atomic O on O-precovered Mo(110) (8.0 O/nm²), in-plane cell area 1.12 nm² | rev-vdW-DF2 | smallest bond length between O of the adsorbate and Mo of the surface: 2.00 Å